the reaction Mo(C6H6)2* → Mo(cyclo[CCHCHCHCHCH])(C6H6)* + H* on Si-terminated tetragonal MoSi2(112) precovered with 19.4 Mo per nm², 1.65 nm² cell by RPBE//rev-vdW-DF2 (remark: the surface itself rearranges; an adsorbed state may be short-lived; the barrier may be far too high, as the path may not begin at the reactant's lowest pose) => activation barrier from the adsorbed reactant 1.61 eV
reaction 3 Mo(N(CH3)2)4(g) + SiHCl3(g) → Mo3Si(s) + 12 CH3NCH2(g) + 5 H2(g) + 3 HCl(g) by ωB97M(2) with measured sublimation enthalpies and rev-vdW-DF2's formation energy of the solid (remark: the same calculation in ωB97M-V missed its lab check) => reaction enthalpy at 298 K 7.93 eV
reaction Al(CH3CH(CH2)CH3)3* → Al(CH3CH(CH2)CH3)2* + CH3CH(CH2)CH3* on Al-terminated RuAl(100) precovered with 1.9 Me-amd per nm², 1.61 nm² cell, Me-amd: N,N'-dimethylacetamidinate by rev-vdW-DF2 (remark: the barrier may be far too high, as the path may not begin at the reactant's lowest pose; the saddle has no imaginary mode on a rigid slab) => Al-C distance in the transition state (breaking bond) 2.12 Å, net Bader charge on the adsorbate in the transition state -0.59 e, zero-point correction to the forward barrier -0.04 eV
amorphous In-Ga-O with In:Ga = 3:1, O vacancy holding one H (charge 0; as H on metal; the missing O was bonded to 2 In and 1 Ga; nearest metals In at 2.0 Å, Ga at 2.2 Å, Ga at 2.9 Å, In at 3.3 Å and In at 3.6 Å) by DFT-r2SCAN (remark: not checked against measurements; a learned potential made the glass; it may ionize in a larger cell; this form is never the stable one in HSE06) => standard deviation of the whole ESR pattern from In, Ga and H hyperfine splittings 654.9 mT, standard deviation of the whole ESR pattern from In, Ga and H hyperfine splittings (without the nucleus that adds most) 45.7 mT, participation ratio of the spin (as a share of a cell of about 180 atoms) 0.033